First-principles data

At the PBEsol level, Zr<sub>Hf</sub> in MoHfN<sub>2</sub> (P-6m2) (on 1 of 9 sublattice sites) shows a DOS within ~0.4 eV of E<sub>F</sub> of 0.291 states/eV per atom. According to PBE, the (11-20) surface of Al2BAs3 (P3m1) (5.7 Å film) has a CBM depth below vacuum of 4.37 eV. At the HSE06@PBE level, ordered In<sub>0.4</sub>Ga<sub>0.6</sub>P (Cm) shows a theoretical widest band gap in the vicinity of the Fermi level of 1.661 eV and a theoretical highest occupied to lowest unoccupied eigenvalue gap of 1.661 eV. When In0.4Ga0.6P (alloy, F-43m) is measured, the band gap is 1.85 eV (approximate; 30-35 nm film made by In ion implantation of GaP(111) and annealing). According to r²SCAN+rVV10, Sb<sub>2</sub>SSeI<sub>2</sub> (P2<sub>1</sub>/m) has a theoretical widest band gap in the vicinity of the Fermi level of 1.623 eV and a theoretical highest occupied to lowest unoccupied eigenvalue gap of 1.623 eV.